Simulation summary

Na₃TlCe₂Se₆ (C2/m) was studied in r²SCAN+rVV10, where its average partial charge on sodium by Bader partitioning equals 0.86 e, its average partial charge on thallium by Bader partitioning equals 0.75 e, its average partial charge on cerium by Bader partitioning equals 1.84 e and its average partial charge on selenium by Bader partitioning equals -1.17 e.

Within r²SCAN+U+rVV10, NiMnCl₄ (P2/m) is found to have an average partial charge on nickel by Bader partitioning of 1.17 e, an average partial charge on manganese by Bader partitioning of 1.44 e and an average partial charge on chlorine by Bader partitioning of -0.65 e.

Ca₂GaGe₃ (Fmmm) was studied in r2SCAN, where its average partial charge on calcium by Bader partitioning equals 1.39 e, its average partial charge on gallium by Bader partitioning equals -0.34 e and its average partial charge on germanium by Bader partitioning equals -0.82 e.

Ta₄Nb₃Co₆ (R-3m) was studied in r2SCAN, where its average partial charge on tantalum by Bader partitioning equals 0.68 e, its average partial charge on niobium by Bader partitioning equals 0.62 e and its average partial charge on cobalt by Bader partitioning equals -0.77 e.

Within r²SCAN+rVV10, Ba₁₂Pt₅Ag (C2/m) is found to have an average partial charge on barium by Bader partitioning of 0.85 e, an average partial charge on platinum by Bader partitioning of -1.77 e and an average partial charge on silver by Bader partitioning of -1.36 e.

Within r2SCAN, Y₂PtGe₂ (C2/m) is found to have an average partial charge on yttrium by Bader partitioning of 1.67 e, an average partial charge on platinum by Bader partitioning of -1.58 e and an average partial charge on germanium by Bader partitioning of -0.88 e.

TiTaN (P3m1) was studied in r2SCAN, where its average partial charge on titanium by Bader partitioning equals 1.41 e, its average partial charge on tantalum by Bader partitioning equals 0.43 e and its average partial charge on nitrogen by Bader partitioning equals -1.84 e.

Na2Er2B2TeO10 (P21/c) was studied in r2SCAN, where its average partial charge on sodium by Bader partitioning equals 0.89 e, its average partial charge on erbium by Bader partitioning equals 2.26 e, its average partial charge on boron by Bader partitioning equals 2.41 e, its average partial charge on tellurium by Bader partitioning equals 3.43 e and its average partial charge on oxygen by Bader partitioning equals -1.46 e.

Within r²SCAN+rVV10, C₂₀H₂₅NO₄ (P1) is found to have an average partial charge on carbon by Bader partitioning of 0.25 e, an average partial charge on hydrogen by Bader partitioning of 0.04 e, an average partial charge on oxygen by Bader partitioning of -1.19 e and an average partial charge on nitrogen by Bader partitioning of -1.20 e.

ThAl₃ (P6₃/mmc) was studied in r2SCAN, where its average partial charge on thorium by Bader partitioning equals 1.27 e and its average partial charge on aluminum by Bader partitioning equals -0.42 e.

Within r2SCAN, Sc₂IrAuC (P4/mmm) is found to have an average partial charge on scandium by Bader partitioning of 1.72 e, an average partial charge on iridium by Bader partitioning of -0.51 e, an average partial charge on gold by Bader partitioning of -1.42 e and an average partial charge on carbon by Bader partitioning of -1.50 e.

Y₃Fe₄Si₄ (I-43m) was studied in r2SCAN, where its average partial charge on yttrium by Bader partitioning equals 1.64 e, its average partial charge on iron by Bader partitioning equals -0.32 e and its average partial charge on silicon by Bader partitioning equals -0.90 e.

Within r2SCAN, CsHg₃F₉ (P6/mmm) is found to have an average partial charge on cesium by Bader partitioning of 0.96 e, an average partial charge on mercury by Bader partitioning of 1.56 e and an average partial charge on fluorine by Bader partitioning of -0.63 e.

BaSr4Ca3 (P4/nmm) was studied in r2SCAN, where its average partial charge on barium by Bader partitioning equals 0.39 e, its average partial charge on strontium by Bader partitioning equals 0.40 e and its average partial charge on calcium by Bader partitioning equals -0.66 e.

Within r2SCAN, Ag4Au5Ga (P-1) is found to have an average partial charge on silver by Bader partitioning of 0.20 e, an average partial charge on gold by Bader partitioning of -0.29 e and an average partial charge on gallium by Bader partitioning of 0.61 e.

Hf₄Ag₃Au (P4mm) was studied in r2SCAN, where its average partial charge on hafnium by Bader partitioning equals 0.84 e, its average partial charge on silver by Bader partitioning equals -0.70 e and its average partial charge on gold by Bader partitioning equals -1.25 e.

Within r²SCAN+U, BaEuFe₂O₅ (P4/mmm) is found to have an average partial charge on barium by Bader partitioning of 1.56 e, an average partial charge on europium by Bader partitioning of 1.88 e, an average partial charge on iron by Bader partitioning of 1.67 e and an average partial charge on oxygen by Bader partitioning of -1.36 e.

Within r2SCAN, ScTiCuZn (F-43m) is found to have an average partial charge on scandium by Bader partitioning of 1.48 e, an average partial charge on titanium by Bader partitioning of 1.05 e, an average partial charge on copper by Bader partitioning of -1.32 e and an average partial charge on zinc by Bader partitioning of -1.20 e.

Within r²SCAN+rVV10, LiInTeSe (I2₁2₁2₁) is found to have an average partial charge on lithium by Bader partitioning of 0.88 e, an average partial charge on indium by Bader partitioning of 1.00 e, an average partial charge on tellurium by Bader partitioning of -0.82 e and an average partial charge on selenium by Bader partitioning of -1.05 e.

NdP₃O₉ (C222₁) was studied in r2SCAN, where its average partial charge on neodymium by Bader partitioning equals 2.42 e, its average partial charge on phosphorus by Bader partitioning equals 3.89 e and its average partial charge on oxygen by Bader partitioning equals -1.57 e.

Within r²SCAN+rVV10, CsCuNpSe₃ (Cmcm) is found to have an average partial charge on cesium by Bader partitioning of 0.80 e, an average partial charge on copper by Bader partitioning of 0.35 e, an average partial charge on neptunium by Bader partitioning of 1.87 e and an average partial charge on selenium by Bader partitioning of -1.00 e.

ordered Cs₂Rb₀.₅K₀.₅As (P-6m2) was studied in r²SCAN+rVV10, where its average partial charge on cesium by Bader partitioning equals 0.61 e, its average partial charge on rubidium by Bader partitioning equals 0.67 e, its average partial charge on potassium by Bader partitioning equals 0.70 e and its average partial charge on arsenic by Bader partitioning equals -1.91 e.

Within r²SCAN+U+rVV10, ordered Rb₁.₅Na₀.₅MnBr₄ (P-3m1) is found to have an average partial charge on rubidium by Bader partitioning of 0.88 e, an average partial charge on sodium by Bader partitioning of 0.87 e, an average partial charge on manganese by Bader partitioning of 1.30 e and an average partial charge on bromine by Bader partitioning of -0.76 e.

Within r²SCAN+rVV10, K₄TlCl₅ (Immm) is found to have an average partial charge on potassium by Bader partitioning of 0.85 e, an average partial charge on thallium by Bader partitioning of 0.71 e and an average partial charge on chlorine by Bader partitioning of -0.82 e.